Calculated properties

1. RuPt2Ni2Al5 [P4mm, tetragonal]: HSEsol+SOC density of states within about 0.2 eV of the Fermi energy 0.265 states/eV per atom